Simulation summary

r²SCAN+U run on MgZn2Cr3O8 [R-3m] finished: solar energy absorption of an opaque layer = 86 %, fraction of daylight transmitted by a 10-nm-thick film = 93 %, width of the hyperbolic frequency range = 0.00 eV, mean imaginary part of the interband dielectric function from 800 to 2500 nm = 2.2
r2SCAN meta-GGA run on Y3GaC [Pm-3m] finished: solar energy absorption of an opaque layer = 54 %, fraction of daylight transmitted by a 10-nm-thick film = 27 %, mean imaginary part of the interband dielectric function from 800 to 2500 nm = 17
r²SCAN+U run on chromium(IV) oxide [Pnma] finished: solar energy absorption of an opaque layer = 70 %, fraction of daylight transmitted by a 10-nm-thick film = 82 %, width of the hyperbolic frequency range = 0.00 eV, mean imaginary part of the interband dielectric function from 800 to 2500 nm = 14
r²SCAN+rVV10 run on Tl2Ag2Se3S [C2] finished: solar energy absorption of an opaque layer = 68 %, fraction of daylight transmitted by a 10-nm-thick film = 49 %, width of the hyperbolic frequency range = 0.00 eV, mean imaginary part of the interband dielectric function from 800 to 2500 nm = 6.4